DFT results

We ran HSE on HfWNbC3 (I4mm) and found that its density of electronic states g(E) within roughly 0.2 eV on either side of the Fermi level is 0.306 states/eV per atom. When Ta3In (Pm-3n) is calculated with LDA, the density of electronic states g(E) within roughly 0.2 eV on either side of the Fermi level is 1.378 states/eV per atom. We ran optB86b-vdW on TiPd2Cd (P4/mmm) (in the TiPd2In lattice) and found that its density of electronic states g(E) within roughly 0.2 eV on either side of the Fermi level is 1.005 states/eV per atom and its mean Fermi velocity ⟨v_F⟩ is 2.679 10⁵ m/s. When LaPtNiAl (R3m) is calculated with r²SCAN, the density of electronic states g(E) within roughly 0.2 eV on either side of the Fermi level is 0.585 states/eV per atom, the mean Fermi velocity ⟨v_F⟩ is 4.766 10⁵ m/s, the direction-averaged Drude plasma frequency is 4.949 eV, the bare in-plane plasma frequency ω_p,ab is 5.398 eV, the unscreened plasma frequency along c is 3.899 eV and the direction-averaged resistivity scaling figure of merit (ρ_0λ) is 11.99 10⁻¹⁶ Ω m². When ordered Ba0.5Sr0.5NbO3 (Fm-3m) is calculated with LDA, the density of electronic states g(E) within roughly 0.2 eV on either side of the Fermi level is 0.225 states/eV per atom. We ran GGA-PBEsol on SiGe8C (R3m) and found that its density of electronic states g(E) within roughly 0.2 eV on either side of the Fermi level is 0.071 states/eV per atom. We ran GGA-PBEsol on CaPdAlSi2 (I-4m2) and found that its density of electronic states g(E) within roughly 0.2 eV on either side of the Fermi level is 0.219 states/eV per atom. When NbAuAl (P63/mmc) is calculated with HISS, the density of electronic states g(E) within roughly 0.2 eV on either side of the Fermi level is 0.401 states/eV per atom. We ran MS-PBEl on Sc4As3S (Cmmm) (ε_biax = +1% in the (001) plane) and found that its density of electronic states g(E) within roughly 0.2 eV on either side of the Fermi level is 0.227 states/eV per atom. We ran r²SCAN on Sc2MoB6 (P6/mmm) and found that its density of electronic states g(E) within roughly 0.2 eV on either side of the Fermi level is 0.147 states/eV per atom. When PtB (platinum monoboride) (I4/mmm) is calculated with GGA-PBEsol, the density of electronic states g(E) within roughly 0.2 eV on either side of the Fermi level is 0.093 states/eV per atom, the direction-averaged Drude plasma frequency is 3.495 eV, the bare in-plane plasma frequency ω_p,ab is 3.880 eV, the unscreened plasma frequency along c is 2.557 eV, the direction-averaged resistivity scaling figure of merit (ρ_0λ) is 36.18 10⁻¹⁶ Ω m² and the basal-plane ρλ is 30.89 10⁻¹⁶ Ω m². We ran BEEF-vdW on CdNbIr2 (P4/mmm) and found that its density of electronic states g(E) within roughly 0.2 eV on either side of the Fermi level is 0.715 states/eV per atom, its mean Fermi velocity ⟨v_F⟩ is 5.171 10⁵ m/s, its Voigt–Reuss–Hill shear modulus is 63.68 GPa, its E_Hill is 168.9 GPa, its stiffness matrix element C11 is 239.1 GPa and its stiffness matrix element C12 is 101.3 GPa. We ran r²SCAN on Zn3Ir (I4/mmm) and found that its density of electronic states g(E) within roughly 0.2 eV on either side of the Fermi level is 0.301 states/eV per atom, its mean Fermi velocity ⟨v_F⟩ is 6.923 10⁵ m/s, its direction-averaged Drude plasma frequency is 5.409 eV, its bare in-plane plasma frequency ω_p,ab is 5.406 eV, its unscreened plasma frequency along c is 5.415 eV and its direction-averaged resistivity scaling figure of merit (ρ_0λ) is 12.27 10⁻¹⁶ Ω m². When BaLuB2O6 (R-3) is calculated with PBEsol+SOC, the density of electronic states g(E) within roughly 0.2 eV on either side of the Fermi level is 0.772 states/eV per atom. When Pt2Ag (I4/mmm) is calculated with optB88-vdW, the density of electronic states g(E) within roughly 0.2 eV on either side of the Fermi level is 1.219 states/eV per atom and the mean Fermi velocity ⟨v_F⟩ is 3.233 10⁵ m/s. We ran GGA-PBEsol on Ta6AgPd3 (Amm2) (remark: doubtful) and found that its density of electronic states g(E) within roughly 0.2 eV on either side of the Fermi level is 0.629 states/eV per atom. When SrLuO4 (Cm) is calculated with HSE (remark: doubtful: a missing or small moment may come from starting with too little spin, or none), the density of electronic states g(E) within roughly 0.2 eV on either side of the Fermi level is 0.321 states/eV per atom. When LuY2Cu (P4/mmm) (in the LaY2Cu lattice) is calculated with vdW-DF2, the density of electronic states g(E) within roughly 0.2 eV on either side of the Fermi level is 1.553 states/eV per atom and the mean Fermi velocity ⟨v_F⟩ is 2.356 10⁵ m/s. We ran r2SCAN+rVV10 on ReWSe2Te2 (P3m1) and found that its density of electronic states g(E) within roughly 0.2 eV on either side of the Fermi level is 0.327 states/eV per atom, its spin polarization P close to the Fermi level is 89.61 % and its maximum atom-resolved spin moment is 0.843 μ_B. We ran HISS+SOC on TaPd2Al (P4/mmm) (+2% (001) biaxial strain, out-of-plane dimension fixed) and found that its density of electronic states g(E) within roughly 0.2 eV on either side of the Fermi level is 0.505 states/eV per atom, its mean Fermi velocity ⟨v_F⟩ is 6.153 10⁵ m/s, its total energy per atom referenced to zero strain is 14.63 meV atom⁻¹ and its average in-plane stress (σ_xx + σ_yy)/2 (tensile > 0) is 7.709 GPa. When TaNb3Ni2 (Amm2) (-1.6% biaxial strain in the (100) plane) is calculated with vdW-DF2, the density of electronic states g(E) within roughly 0.2 eV on either side of the Fermi level is 0.822 states/eV per atom. When AlBNP (Pmm2) (+2.4% [001] uniaxial strain, lateral dimensions fixed) is calculated with HISS, the density of electronic states g(E) within roughly 0.2 eV on either side of the Fermi level is 0.145 states/eV per atom. When CaAg3Al2 (Cmmm) is calculated with r2SCAN+D3(BJ)-ATM, the density of electronic states g(E) within roughly 0.2 eV on either side of the Fermi level is 0.317 states/eV per atom. We ran OFR2 on ZrSi2 (zirconium disilicide) (Cmcm) (-3% (001) biaxial strain, out-of-plane dimension fixed) and found that its density of electronic states g(E) within roughly 0.2 eV on either side of the Fermi level is 0.186 states/eV per atom, its total energy per atom referenced to zero strain is 29.58 meV atom⁻¹ and its average in-plane stress (σ_xx + σ_yy)/2 (tensile > 0) is -10.15 GPa. We ran HSE on Ti4ZnInC2 (P-6m2) and found that its density of electronic states g(E) within roughly 0.2 eV on either side of the Fermi level is 0.387 states/eV per atom, its Voigt–Reuss–Hill shear modulus is 90.53 GPa, its E_Hill is 222.8 GPa, its stiffness matrix element C11 is 313.8 GPa, its stiffness matrix element C12 is 80.19 GPa and its stiffness matrix element C13 is 52.87 GPa. We ran GGA-PBEsol on YCoSi2 (Cmcm) (in the LaCoSi2 lattice) and found that its density of electronic states g(E) within roughly 0.2 eV on either side of the Fermi level is 0.514 states/eV per atom, its spin polarization P close to the Fermi level is 22.45 % and its maximum atom-resolved spin moment is 0.465 μ_B. We ran LDA (VWN) on SrLaAl2Si2 (P-3m1) and found that its density of electronic states g(E) within roughly 0.2 eV on either side of the Fermi level is 0.428 states/eV per atom. When CsDyS2 (P63/mmc) is calculated with r²SCAN, the density of electronic states g(E) within roughly 0.2 eV on either side of the Fermi level is 1.112 states/eV per atom, the spin polarization P close to the Fermi level is -100 % and the maximum atom-resolved spin moment is 4.882 μ_B. When Y2HfN (Immm) (in the Sc2HfN lattice) is calculated with GGA-PBEsol, the density of electronic states g(E) within roughly 0.2 eV on either side of the Fermi level is 0.927 states/eV per atom and the mean Fermi velocity ⟨v_F⟩ is 3.330 10⁵ m/s. We ran vdW-DF3-opt1 on ordered In0.5Al0.5S (C2/m) and found that its density of electronic states g(E) within roughly 0.2 eV on either side of the Fermi level is 0.074 states/eV per atom. We ran HSEsol on MgCo2Al3 (P4/mmm) (in the MgRu2Al3 lattice) and found that its density of electronic states g(E) within roughly 0.2 eV on either side of the Fermi level is 0.268 states/eV per atom, its spin polarization P close to the Fermi level is -15.08 % and its maximum atom-resolved spin moment is 1.228 μ_B. We ran r²SCAN on HfNbTi2N4 (Cmmm) and found that its density of electronic states g(E) within roughly 0.2 eV on either side of the Fermi level is 0.416 states/eV per atom.